Computed values

DFT (r2SCAN) gives a neutral Si vacancy (site 2 of 3) in PtCo7Si3Ge in Pm (24-atom cell) a mean outward shift of the defect site's first shell of neighbours of -0.045 Å and a largest shift of a host atom of 0.339 Å.
r²SCAN+D3(BJ) gives Ru4SeCl9Br2 in Cm, no. 8 (close pair) (remark: doubtful: the reference from which the result counts may be unsound) an interaction energy of the pair (negative for attraction) of -0.014 eV.
DFT (r2SCAN) predicts that the (100) surface of NaBeP in P4/nmm (7.5 Å film) has a surface energy of 0.62 J/m².
PET-OMat-S+D3(BJ) (machine-learned potential) predicts that CdSiSbAs in I2_12_12_1, no. 24 has a shear modulus (Hill average) of 25.22 GPa, a Young's modulus (Hill average) of 65.63 GPa, a highest zone-centre vibration of the computed cell of 362.5 cm⁻¹, a Poisson's ratio (Hill average) of 0.301, a longitudinal speed of sound in a polycrystal of 4.119 km/s and a transverse speed of sound in a polycrystal of 2.197 km/s.